Within r2SCAN, rock salt Al0.67Sc0.33N with Ga on 16.7% of the cation sites (stress-free, one quasi-random Al24Sc16Ga8N48 cell) (remark: the same calculation in r2SCAN+rVV10 missed its lab check) is found to have an energy relative to the wurtzite phase of 223.7 meV per formula unit.
Within PBEsol, Al0.67Sc0.33N in the NaCl (B1) structure with 6.25% germanium on the metal sites and compensating metal vacancies on 2.08% of them (stress-free, Al28Sc16Ge3N48 SQS supercell, one configuration) (remark: the same calculation in r2SCAN+rVV10 missed its lab check) is found to have an energy relative to the wurtzite phase of 47.8 meV per formula unit.